Simulation summary

[a learned potential, on slabs that it relaxed and DFT didn't] LiInF4 (lithium indium fluoride) (Pbcn): weighted surface energy ⟨γ⟩ from the Wulff construction (slabs optimised with an ML potential, not with DFT) = 0.64 J/m², Wulff area fraction of the main facet family from slabs relaxed with a machine-learning potential but not with DFT = 29 %, equilibrium crystal shape (ECS) flatness (slabs relaxed by ML potential, not DFT) = 1.32, equilibrium crystal shape (ECS) elongation from MLFF-relaxed slabs without DFT relaxation = 1.16, sphericity of the equilibrium crystal shape from slabs relaxed with a machine-learning potential rather than DFT = 0.91
[DFT (r2SCAN)] Ni4GeAs(011) surface (Pmn2_1), spin polarisation off: E_surf = 1.13 J/m²
[DFT (r2SCAN)] CsTh6Ga2Al5Ge2Si9 (P-6m2): bulk modulus B0 = 78 GPa
[DFT (r2SCAN)] Sn3O4 (P42/mbc): bulk modulus B0 = 65 GPa
[an optimally tuned hybrid (PBE-based)] ScHBr2 (P6_3/mmc): optimally tuned αSR = 41.1 %, mean-square spread of the Wannier orbital chosen for optimal tuning = 1.91 Å²
[DFT (r2SCAN)] BaHfGe3O9 (P321): calculated E_gap = 2.56 eV
[r2SCAN+rVV10] erbium orthovanadate (ErVO4) (I4_1/a): enthalpy of formation = -3.35 eV per atom
[DFT (r2SCAN)] Ni3Al4O9 (Cm), (10-1) surface (remark: may be polar): E_surf = 1.49 J/m²
[the study of adsorption in HSE06+D4 (starting from r2SCAN's structures)] Ni-Cu-Zn compound NiCuZn2 (Fm-3m), (110) face: adsorption energy of hydrogen from HSE06 with the D4 dispersion correction = -0.52 eV, HSE06-D4 adsorption energy of CH3 = 0.70 eV, E_ads(H) − E_ads(CH3) (HSE06+D4) = -1.22 eV
[r2SCANh] Ag14In7Ga6IrO28 (P-3): mass per unit volume = 7.51 g/cm³, energy relative to competing phases = 50 meV atom⁻¹
[DFT (r2SCAN)] SrTm2O4 (strontium thulium oxide) (Cmcm): mass per unit volume = 8.18 g/cm³, energy relative to competing phases = 36 meV atom⁻¹
[hybrid DFT (HSE06)] stannous sulfate (SnSO4) (Pnma): calculated E_gap = 5.47 eV
[DFT (r2SCAN)] Y2ZrSi2 (yttrium zirconium silicide) (P4/mbm): mass per unit volume = 4.83 g/cm³, energy relative to competing phases = 83 meV atom⁻¹, atomization energy per atom = 5.43 eV per atom, total DOS at the Fermi energy = 0.49 per eV per atom
[hybrid DFT (HSE06)] NiGaS2Cl (R3m): calculated E_gap = 2.97 eV
[hybrid DFT (HSE06)] Sr7Ga2Te8 (R-3m): calculated E_gap = 0.00 eV
[DFT (r2SCAN)] Ni5AlSe (nickel aluminum selenide) (P4/mmm): mass per unit volume = 7.78 g/cm³, energy relative to competing phases = 198 meV atom⁻¹, atomization energy per atom = 4.37 eV per atom, total DOS at the Fermi energy = 0.80 per eV per atom
[GW (G0W0@r2SCAN)] α-molybdenum ditelluride, start: r²SCAN: calculated E_gap = 1.06 eV [expt.: band gap = 1.0 eV (2H)]
[DFT (r2SCAN)] CsNaSc2Ir10Ge4 (P4/mmm): magnetization M = 0.00 Bohr magnetons per atom
[DFT (r2SCAN)] RhNbO4 (rhodium niobium oxide) (Pca2_1): mass per unit volume = 6.50 g/cm³, energy relative to competing phases = 26 meV atom⁻¹, atomization energy per atom = 5.91 eV per atom
[DFT (r2SCAN)] Y-Zn compound Y2Zn (Pnma), (102) face: E_surf = 1.28 J/m²
[DFT (r2SCAN)] LiMg2Hf2TaN6 (Fddd): enthalpy of formation = -1.54 eV per atom
[DFT (r2SCAN)] Co2NbGa (Fm-3m), (211) surface: vacuum work function = 3.95 eV
[DFT (PBEsol)] Cr5B4 (chromium boride) (P4_2/mmc), (112) face, spin polarisation off: vacuum work function = 5.15 eV
[DFT (r2SCAN)] calcium oxide (CaO) (P6_3/mmc), (0001) face: IP = 4.54 eV
[DFT (r2SCAN)] Y5Si3 (I4/mcm): maximum local magnetic moment = 0.17 μB, saturation magnetization = 0.04 T, abs(P(EF)) = 63 %
[DFT (r2SCAN)] ordered Na0.875Li0.125 (Fm-3m): mass per unit volume = 0.98 g/cm³, energy relative to competing phases = 17 meV atom⁻¹, atomization energy per atom = 1.12 eV per atom, total DOS at the Fermi energy = 0.46 per eV per atom
[r2SCAN+rVV10] double perovskite Ba2MgMoO6: magnetization M = 0.00 Bohr magnetons per atom
[DFT (r2SCAN)] Zr4V4Ge3Si (P4mm): magnetization M = 0.00 Bohr magnetons per atom
[r2SCAN+rVV10] Bi5Te6 (bismuth telluride) (Cm): magnetization M = 0.00 Bohr magnetons per atom
[hybrid DFT (HSE06)] Ba20O19(O2) (I4/m): calculated E_gap = 3.33 eV
[DFT (r2SCAN)] Mo-Al compound MoAl2 (P6_222): enthalpy of formation = -0.17 eV per atom
[DFT (r2SCAN)] Ti9O2N4 (P-3c1), (10-13) surface: vacuum work function = 3.19 eV